Simulation summary

| Formula | Case | Functional | Remark | Result |
|---|---|---|---|---|
| fcc Ir(110) with 8.0 O atoms per nm², deposited at random and annealed | mean of 2 samples, 125 Å² surface cell | r²SCAN | - | mean Ir-O nearest-neighbour distance for bonds between added atoms and the substrate 1.90 Å |
| fcc Ir(111) capped with a thin melt-quenched SiO₂ layer | layer areal density 38 atoms/nm², average of 2 samples, 102 Å² in-plane cell | r²SCAN | a learned potential made the layer | mean Ir-O nearest-neighbour distance for bonds between added atoms and the substrate 2.20 Å; mean Ir-Si nearest-neighbour distance for bonds between added atoms and the substrate 2.46 Å |